| compound | space group | system | theory | result |
|---|---|---|---|---|
| In₂SnMoO₈ | Cmmm, #65 | neutral V_In, calculated in a cell of 24 atoms | DSH | calculated E_gap (HOMO-LUMO) 2.592 eV; total spin moment per cell 3 μ_B; largest on-site spin moment 0.702 μ_B |
| D019 Ti₃In | - | Au_In, substituted fraction x = 1/6 | DFT-PBEsol | density of states within about 0.4 eV of the Fermi energy 1.301 states/eV per atom |
| La₃Pt₂In₃ | P-62m, #189 | neutral V_La, calculated in a cell of 24 atoms | DFT-PBEsol | density of states within about 0.4 eV of the Fermi energy 0.712 states/eV per atom |
| IrO₂ | P4₂/mnm, #136 | (100) surface, 11.2 Å thick | DFT-PBEsol | E_surf 2.27 J/m2 |
| ScSbSe3 | R3m | - | rVV10 | hole conductivity effective mass (directional harmonic mean) 0.578 m_e |
| ferroelectric LiNbO3 | R3c | Y substituting for Nb, 1 in 8 | DFT-PBEsol | substitution energy 3.84 eV |
| Ba₂SH₂ | P-3m1, #164 | (11-20) surface, 8.9 Å thick | DFT-HSE06 | E_surf 0.50 J/m2 |
| Cd₃Hg₂Se₅ | R3m, #160 | (11-20) surface, 4.3 Å thick | DFT-HSE06 | average nearest-neighbor distance ⟨d_NN⟩ 2.575 angstrom; separation of the film's two opposite outermost atomic planes 2.614 angstrom; minimum nearest-neighbour distance 2.572 angstrom |